Computed values

crystal	symmetry	system	theory	remark	result
cubic AlY3C	#221	-	PBEsol	-	compression modulus 83 GPa
hexagonal Pd5Mo	#189	-	EAM (force field)	-	minimum optical phonon frequency ω_min at the Γ point (imaginary modes negative) 71.56 cm^-1
rhombohedral Al3GaBSb5	#160	-	SevenNet-l3i5 (machine-learned potential)	-	compression modulus 56 GPa
monoclinic In4Tl2KRbTe4	#12	-	optB88-vdW	-	calculated VBM–CBM gap 0.00 eV
LuAu4	I4/mmm	-	vdW-DF-cx	-	mean density of states in a window of roughly ±0.2 eV centred on E_F 0.377 states/eV per atom
monoclinic AuAgBaF6	#5	+6.75% shear deformation between [001] and [010]	LDA	-	elastic strain energy 0.406 meV per atom; τ 0.130 GPa
tetragonal Mo8W	#139	(100)-plane biaxial strain: +2.4%	r2SCAN	without LO-TO splitting	highest optical phonon frequency at Γ 262 cm^-1
Cs2TeCl4IBr	I4mm	-	PBEsol	-	compression modulus 11 GPa
tetragonal Bi2SnZn	#122	uniaxially strained by -1.5% along [001]	r2SCAN	-	lattice parameter a 6.540 Å; c 12.93 Å; density 7.233 g/cc; mean nearest-neighbour distance 2.774 Å; minimum first-shell distance around Zn 2.723 Å; largest Zn–ligand distance in the first coordination shell 2.723 Å
tetragonal Zn2RuY3	#123	-	r2SCAN+rVV10	-	ΔE_f -0.41 eV atom⁻¹
tetragonal NiFePt2Ca4N2	#139	(001)-plane biaxial strain: +0.8%	r2SCAN	-	minimum optical phonon frequency ω_min at the Γ point (imaginary modes negative) 33.43 cm^-1
hexagonal BiHAt2	#194	-	DD-RSH-CAM	-	calculated VBM–CBM gap 1.18 eV
rhombohedral Ga4BP5	#160	-	PBEsol	-	ΔE_f -0.26 eV atom⁻¹
δ-Al3Pd2	-	at 4.5 GPa	LDA	-	volume 15.0 Å3/atom
orthorhombic AlCuPt2	#65	-	PBEsol	-	compression modulus 220 GPa
orthorhombic HgMgTe2	#31	-	PET-MAD-S 1.6 (machine-learned potential)	-	minimum optical phonon frequency ω_min at the Γ point (imaginary modes negative) 20.20 cm^-1
BeZn3S4	I-42m	-	PBEsol	-	m_e* 0.22 m_e
orthorhombic Sn2CdZnSc2	#38	-	HSE06	-	mean density of states in a window of roughly ±0.4 eV centred on E_F 0.348 states/eV per atom; largest normal-mode wavenumber at the simulation cell's Brillouin-zone center 219.3 cm^-1
tetragonal CuAg5	#123	-	PET-OMat-S (machine-learned potential)	-	compression modulus 92 GPa
Sr2NiI6	C2/m	-	r2SCAN+rVV10	-	directionally averaged hole effective mass (harmonic mean) 1.148 m_e; largest local spin magnetic moment μ_spin 1.488 μ_B
trigonal BaSbAsO6	#149	-	HSE06+BSE	-	binding energy of the first direct exciton 0.680 eV; refractive index at λ = 589 nm from the Bethe–Salpeter equation 1.923
tetragonal BiZnTi	#139	+1.8% shear deformation between [110] and [001]	r2SCAN+SOC	-	mean density of states in a window of roughly ±0.2 eV centred on E_F 0.582 states/eV per atom; elastic strain energy 0.937 meV per atom; τ 0.820 GPa
cubic Al3BN4	#215	-	RS-DDH	-	calculated minimum direct energy gap 5.150 eV
tetragonal InZnSr4	#123	-	HSE12s	-	calculated VBM–CBM gap 0.00 eV
tetragonal AgPtLa2	#123	using the Y2PtAg cell parameters	PBEsol	-	mean density of states in a window of roughly ±0.2 eV centred on E_F 0.938 states/eV per atom; mean Fermi speed 4.352 10⁵ m/s; direction-averaged Drude plasma frequency 5.925 eV; basal-plane Drude plasma energy ħω_p 6.207 eV; Drude plasma frequency for light polarized along c 5.317 eV; product of resistivity and electron mean free path, averaged over directions 7.926 10⁻¹⁶ Ω m²
rock-salt InN	-	uniaxially strained by +1% along [111]	r2SCAN+rVV10	-	elastic strain energy 1.166 meV per atom; longitudinal stress in uniaxial tension (+) or compression (−) 3.212 GPa
Ga2NP	R3m	-1.5% biaxial strain in the (0001) plane	r2SCAN	-	elastic strain energy 5.605 meV per atom; mean in-plane stress (negative in compression) -3.862 GPa
tetragonal SnSi5	#119	uniaxially strained by +3.6% along [110]	r2SCAN	-	volume 22.6 Å3/atom
cubic Li3Zn	#221	using the ZnAg3 cell parameters	r2SCAN	-	mean nearest-neighbour distance 2.857 Å; average distance from the Li site to its 12 nearest neighbors 2.857 Å
monoclinic GaIn3P3As	#8	-	PBEsol	-	volume 24.6 Å3/atom
W2Nb2CN3	Amm2	on the lattice of Ta2Nb2CN3	BEEF-vdW	-	mean density of states in a window of roughly ±0.2 eV centred on E_F 0.291 states/eV per atom
orthorhombic AlIn2ScN4	#65	at 1.5 GPa	mBJ	-	calculated minimum direct energy gap 2.134 eV